Simulation summary

[hybrid DFT (HSE06)] GaN, P-P pair (P_N–P_N), +1 charge state, S = 1/2, symmetry close to Cs (remark: this charge is never the stable one): net spin magnetization summed over all Ga sites = 0.17 electrons, net spin magnetization summed over all N sites = 0.26 electrons, net spin magnetization summed over all P sites = 0.57 electrons